{"compound": "SrZn2Sn2", "space_group": "P21/m", "system": "(010) surface, 4.5 Å film", "method": "DFT-PBEsol", "electron work function [eV]": 3.68}
{"compound": "cesium indium bromide (CsInBr3)", "space_group": "Fm-3m", "method": "hybrid DFT (HSE06)", "a [Å]": 11.63, "mass density [g/cm³]": 4.112, "average nearest-neighbour interatomic distance [Å]": 3.024, "shortest nearest-neighbor distance [Å]": 2.698}
{"compound": "Cd3Mg2ZnSe5Te", "space_group": "Cm", "method": "PET-MAD-S 1.6+D3(BJ) (machine-learned potential)", "V/N [Å³ per atom]": 27.5}
{"compound": "Ga2Al2N3P (11-20)", "space_group": "R3m", "system": "t_film = 6.5 Å", "method": "HISS", "valence band maximum below the vacuum level [eV]": 5.60}
{"compound": "aluminum boride (AlB2)", "space_group": "P6/mmm", "system": "(10-11) face, t_film = 18.3 Å", "method": "hybrid DFT (HSE06)", "DOS within ~0.2 eV of EF [states/eV per atom]": 0.076}
{"compound": "SbSeCl", "space_group": "P63mc", "system": "sheet, 2 layers", "method": "SCAN", "remark": "doubtful", "valence band maximum below the vacuum level [eV]": 6.81}
{"compound": "Ta3Te2Se4", "space_group": "Cm", "method": "r²SCAN+D3(BJ)", "bulk elastic modulus [GPa]": 38}
{"compound": "Rb2Si2Se5", "space_group": "C2/c", "method": "PET-OMAD-S (machine-learned potential)", "V/N [Å³ per atom]": 32.1}
{"compound": "zirconium platinum silicide (Zr2PtSi2)", "space_group": "Immm", "system": "(100) face, t_film = 7.6 Å", "method": "HSE12", "DOS within ~0.2 eV of EF [states/eV per atom]": 0.423}
{"compound": "GaAl4As4Sb", "space_group": "I-4m2", "system": "(100) surface, 6.1 Å film", "method": "DFT-PBEsol", "calculated band gap [eV]": 0.00}
{"compound": "Pt-Pd-Bi compound PtPd14Bi", "space_group": "Amm2", "system": "neutral palladium monovacancy (site 2 of 7), calculated in a cell of 32 atoms", "method": "r²SCAN+rVV10+SOC", "DOS within ~0.4 eV of EF [states/eV per atom]": 1.367}
{"compound": "ZnAs2F12", "space_group": "P-1", "method": "rVV10", "calculated band gap [eV]": 3.76}
{"compound": "Ti-Mn-Pd compound Ti3MnPd4", "space_group": "P4/mmm", "method": "PET-OMat-S (machine-learned potential)", "G_VRH [GPa]": 36.05, "Hill Young's modulus EH [GPa]": 100.4, "C11 [GPa]": 184.2, "C12 [GPa]": 144.7, "C13 [GPa]": 138.9, "C33 [GPa]": 190.2}
{"compound": "Nb-W-Mo compound NbW6Mo", "space_group": "P4/mmm", "system": "neutral molybdenum monovacancy, calculated in a cell of 32 atoms", "method": "DFT (r2SCAN)", "DOS within ~0.4 eV of EF [states/eV per atom]": 0.483}
{"compound": "Zr2PdH2", "space_group": "I4/mmm", "method": "hybrid DFT (HSE06)", "remark": "doubtful: it includes the strain energy of another functional's geometry", "formation energy from the elements [eV/atom]": -0.63}
{"compound": "Mg-Pd-Sn compound Mg8Pd2Sn3", "space_group": "Cmmm", "system": "(100) face, t_film = 4.3 Å", "method": "PET-OMat-S (machine-learned potential)", "surface energy σ [J/m^2]": 0.50}
{"compound": "tin germanide (Sn5Ge9)", "space_group": "Cm", "system": "neutral germanium antisite on the tin site (site 5 of 5), 42-atom host supercell, Ge-rich regime", "method": "hybrid DFT (HSE06)", "remark": "doubtful: it includes the strain energy of another functional's geometry", "E_form [eV]": 0.11}
{"compound": "D019 Fe3Ga", "space_group": "P63/mmc", "system": "Ru substituting for Fe, 1 in 18", "method": "DFT-PBEsol", "a [Å]": 5.110, "c-axis lattice parameter [Å]": 4.129, "avg. dopant–NN distance (12 neighbors) [Å]": 2.569, "change in cell volume per atom [%]": 1.319}
{"compound": "CaIrO3-type MgGeO3", "system": "tellurium on the germanium site, 1 out of 6", "method": "DFT-PBEsol", "substitutional energy [eV]": 3.88}
{"compound": "Ti3B3N (001)", "space_group": "Cmcm", "system": "t_film = 6.0 Å", "method": "hybrid DFT (HSE06)", "electron work function [eV]": 3.85}
{"compound": "Sc2SbSe", "space_group": "Pnma", "method": "DFT (r2SCAN)", "a [Å]": 6.839, "unit-cell parameter b [Å]": 4.027, "c-axis lattice parameter [Å]": 13.59, "mass density [g/cm³]": 5.158, "average nearest-neighbour interatomic distance [Å]": 2.730, "shortest nearest-neighbor distance [Å]": 2.619}
{"compound": "Ta-Nb-Mo compound TaNb2Mo8", "space_group": "C2/m", "method": "MACE-MPA-0 (machine-learned potential)", "formation energy from the elements [eV/atom]": -0.09}
{"compound": "Zr5Si2As", "space_group": "Fmmm", "system": "neutral arsenic monovacancy, calculated in a cell of 32 atoms", "method": "DFT (LDA)", "DOS within ~0.4 eV of EF [states/eV per atom]": 0.933}
{"compound": "scandium aluminum nitride (Sc6AlN7)", "space_group": "C2/m", "method": "SevenNet-l3i5+D3(BJ) (machine-learned potential)", "bulk elastic modulus [GPa]": 216}
{"compound": "zinc molybdenum oxide (ZnMoO4)", "space_group": "C2/m", "system": "neutral zinc monovacancy (site 2 of 2), 24-atom cell, chemical potentials of the pure elements", "method": "hybrid DFT (HSE06)", "E_form [eV]": 5.50}
{"compound": "Sc4C2F3", "space_group": "P-3m1", "system": "sheet, 1 layer", "method": "HSE06+D3(BJ)", "remark": "doubtful: it includes the strain energy of another functional's geometry", "formation energy from the elements [eV/atom]": -2.23}
{"compound": "Ba-Au-Zn compound BaAu11Zn", "space_group": "P-1", "system": "neutral gold monovacancy (next to 11 Au, 1 Ba and 1 Zn), calculated in a cell of 26 atoms", "method": "SOGGA", "DOS within ~0.4 eV of EF [states/eV per atom]": 0.283}
{"compound": "BeCd2O3", "space_group": "Cmc21", "system": "(110) surface, 15.0 Å film", "method": "hybrid DFT (HSE06)", "average nearest-neighbour interatomic distance [Å]": 1.810, "z_max − z_min of the slab's atomic positions [Å]": 14.34, "shortest nearest-neighbor distance [Å]": 1.613}
{"compound": "Ni-Ag-Cu compound NiAg2Cu5", "space_group": "Cm", "method": "DFT-PBEsol", "V/N [Å³ per atom]": 12.7}
{"compound": "Ta-Nb-V-W compound TaNbVW", "system": "(110) film, with a thickness of about 11 Å", "method": "hybrid DFT (HSE06)", "DOS within ~0.2 eV of EF [states/eV per atom]": 0.889}
{"compound": "vanadium nitride (V3N2)", "space_group": "R-3c", "system": "(0001) face, t_film = 7.1 Å", "method": "DFT (r2SCAN)", "electron work function [eV]": 5.17}
{"compound": "Sc-Ir-Zn compound Sc2Ir3Zn", "space_group": "P-3m1", "method": "DFT-PBEsol", "DOS within ~0.2 eV of EF [states/eV per atom]": 0.318, "G_VRH [GPa]": 78.38, "Hill Young's modulus EH [GPa]": 207.3, "C11 [GPa]": 314.5, "C12 [GPa]": 141.8, "C13 [GPa]": 128.0}